transition-state theory on r²SCAN+rVV10 run on β-Si3N4(0001) with 6.0 NH2 and 6.0 NH per nm², etch step (*N)2(*NH)Si(NH2) + HBr(g) → (*N)2(*NH)SiBr + NH3(g) (HBr replacing NH2), 1.50 nm² cell (remark: this method missed its lab check on barriers; a higher saddle may lie on the way; the saddle covers only a later part of the step) finished: log10 of the rate constant of crossing the barrier in s⁻¹ (from the adsorbed state, 25 °C) = -19.3, log10 of the rate constant of crossing the barrier in s⁻¹ (from the adsorbed state, 250 °C) = -5.4, log10 of the rate constant of crossing the barrier in s⁻¹ (from the adsorbed state, 600 °C) = 2.1
transition-state theory on r²SCAN+rVV10 run on α-cristobalite SiO2(101) surface with 4.9 single silanol groups/nm², reaction O-W(NtBu)2(NMe2)* + NH3 → O-W(NtBu)2(NH2)* + HNMe2 (co-reactant's ligand exchange; following O-H* + W(NtBu)2(NMe2)2 → O-W(NtBu)2(NMe2)* + HNMe2; the grafted W is bonded to one O of the surface), computational cell spanning 1.63 nm^2 (remark: this method missed its lab check on barriers; a higher saddle may lie on the way; the products lie above the transition state) finished: log10 of the rate constant of crossing the barrier in s⁻¹ (from the adsorbed state, 300 °C) = 3.8, log10 of the rate constant of crossing the barrier in s⁻¹ (from the adsorbed state, 400 °C) = 4.9